KNaSe (F-43m), (110) surface, 7.7 Å film; GGA-PBEsol; CBM depth below vacuum: 2.20 eV